First-principles data

compound; space group; system; functional; calculated E_g (G0W0) [eV]; measured
PdS6Cl2; #14; -; G0W0 from r2SCAN; 3.25; -
GaZnTlS4; #82; -; G0W0 from r2SCAN; 2.31; -
Ga2Mg3S6; #146; -; G0W0 from r2SCAN; 4.00; -
CdLi2Cl4; #74; -; G0W0 from r2SCAN; 6.55; -
TlBiO2(NO3)2; I212121; -; G0W0 from r2SCAN; 3.07; -
TlSbF8; #4; -; G0W0 from r2SCAN; 5.30; -
SnInF3; #148; against: Si; G0W0 from r2SCAN; 3.77; -
InLuI4; #13; -; G0W0 from r2SCAN; 4.28; -
HgInGaS4; I-4; -; G0W0 from r2SCAN; 2.66; HgInGaS4 (hexagonal): band gap 2.41 eV
PtS6Cl2; #14; -; G0W0 from r2SCAN; 3.20; -